formula  case  theory  remark  result
H₃O⁺-assisted cleavage of the Zr–N bond in Zr(OH)₃-NHZr(OH)₃ (a model cluster for the oxidized zirconium nitride surface) by HF in water  3 additional explicit water molecules, 1 M preassociated etchant, incoming ligand binds to the metal first  PBE0-D3(BJ)/SMD//B3LYP-D4  this method missed its lab check; includes the metal's uptake of water; the metal may hold too few waters; forms with a further bridge, which can be much lower, were left out  ΔG(TS2, Zr–N cleavage + 2 H transfers) vs. separated reactants at 25 °C -151.1 kJ mol⁻¹
monoclinic zirconium dioxide  vacancy–Hf defect pair (V_O–Hf_Zr), net charge +2, at the O lattice position having 3 Zr atoms 2.05 to 2.16 Å away  r²SCAN  such values missed their lab check, which had only other elements  initial-state Zr 3d BE shift vs. pristine bulk (one atom, 2.9 Å from defect center) 0.38 eV; initial-state Zr 3d BE shift vs. pristine bulk (one atom, 3.3 Å from defect center) 0.47 eV; initial-state Zr 3d BE shift vs. pristine bulk (one atom, 3.8 Å from defect center) 0.55 eV; initial-state Zr 3d BE shift vs. pristine bulk (one atom, 4.4 Å from defect center) 0.26 eV; initial-state Zr 3d BE shift vs. pristine bulk (one atom, 5.7 Å from defect center) 0.51 eV
the reaction Hf(cyclo[CCHCHCHCH])(Cp)* → Hf(Cp)* + cyclo[CCHCHCHCH]* on Hf/N-terminated HfN(100)  -  harmonic transition-state theory on optB88-vdW//rev-vdW-DF2  the same calculation in rev-vdW-DF2 missed its lab check on barriers; DFT didn't follow the whole path  log10 of the rate constant of the forward reaction in s⁻¹ at 200 °C -4.8; log10 of the rate constant of the forward reaction in s⁻¹ at 300 °C -1.8; log10 of the rate constant of the forward reaction in s⁻¹ at 400 °C 0.4; log10 of the backward rate constant in site⁻¹ s⁻¹ at 300 °C and unit coverages 8.0
B transport along the Σ7 symmetric tilt grain boundary of fcc Ir (boundary plane (321), tilt axis [1̄11])  -  r²SCAN  this method missed its lab check  energy of substitutional B relative to the lowest-energy B configuration there 0.96 eV; energy of B in the interstitial position above its ground-state configuration there 0.00 eV
In-Ga-Zn oxide (amorphous, 2:1:2 metal atomic ratio)  O atom (neighbours Ga at 1.84 Å (which has 4 O), Zn at 1.87 Å (3 O), Zn at 1.91 Å (4 O); 3.33 Å from the defect) at an O vacancy (charge 0; the missing O was bonded to 2 In and 1 Zn; nearest metals In at 1.9 Å, Zn at 2.3 Å, Zn at 2.6 Å, In at 2.7 Å and Zn at 3.2 Å)  HSE06 ΔSCF on r2SCAN geometries  not checked against measurements; a learned potential made the glass; it may ionize in a larger cell  O 1s BE shift vs. mean O BE of the defect-free film -0.34 eV
the gas-phase abstraction Sc(Me-amd)3 + OH → Sc(CH3NC(CH2)NCH3)(Me-amd)2 + H2O  Me-amd: N,N'-dimethylacetamidinate  ωB97X-D3(BJ)  -  C–H interatomic distance for the bond that reacts in the first reactant 1.10 Å; Mayer's bond order for the reacting carbon-hydrogen bond in the first-listed reactant 0.94; Hirshfeld atomic charge on scandium in reactant 1 0.50 e; Hirshfeld charge of the reaction-site C atom in the first reactant -0.10 e
bare rutile SnO2(110)  ordered monolayer of the carboxylic acid C7H5F9O2 (R-COOH → RCOO* + H*, R = 1H,1H,2H,2H-perfluorohexyl, H* on a surface anion), 1.86 molecules per nm², 2 per cell  r2SCAN+rVV10 on rev-vdW-DF2 geometries  not checked against measurements; sensitive to the slab's thickness  reaction energy per molecule relative to the uncoated surface and gas-phase molecules (negative = favorable) -3.53 eV
the reaction Ru(Me-amd)2(CO)2* → Ru(CH3NC(CH3)NCH2)(Me-amd)(CO)2* + H* on Ru(0001) precovered with 5.0 H per nm²  1.59 nm² cell, Me-amd: N,N'-dimethylacetamidinate  rev-vdW-DF2  this method missed its lab check on clean surfaces' barriers; the search may have missed a lower arrangement of the layer  energy barrier for the surface reaction from the adsorbed initial state 0.42 eV; E_TS relative to the gas-phase reactant -4.10 eV
MoOBr₂* dissociation into MoOBr* and Br* on Si-terminated Mo₃Si(110) with 11.8 preadsorbed O atoms per nm²  surface cell area 1.35 nm²  optB88-vdW//rev-vdW-DF2  the same calculation in rev-vdW-DF2 missed its lab check on clean surfaces' barriers; the layer has a lower arrangement that the search missed; the saddle has no imaginary mode on a rigid slab; the surface itself rearranges; the layer rearranges into a higher form than its reference, and a lower one may exist  ΔE_a,app (covered − clean), with gas-phase reference states 1.46 eV
Ta(110) with 7.3×10¹⁴ cm⁻² F adsorbed on the terrace  etch step *TaF3 + *F → TaF4(g) (the Ta is an adatom, and takes F from the terrace), 1.23 nm² surface cell  RPBE//r2SCAN+rVV10  not checked against measurements; its electronic state is in doubt; the open-shell product is less sure  reaction energy including product desorption 1.19 eV
gaseous Ni(OH)(hfac)  name: (hexafluoroacetylacetonato)(hydroxo)nickel  r2SCAN-D4//ωB97X-D3(BJ)  not checked against measurements  vertical electron affinity 2.08 eV; adiabatic EA 2.16 eV; VDE of the anion 2.57 eV
gaseous TaCl4(OAc)  name: (acetato)tetrachlorotantalum  binary-encounter-Bethe (BEB) theory on G0W0 levels//ωB97X-D3(BJ)  not checked against measurements  peak electron-impact total ionization cross section (TICS) 25.1 Å²; electron energy E_max at peak ionization cross section 76 eV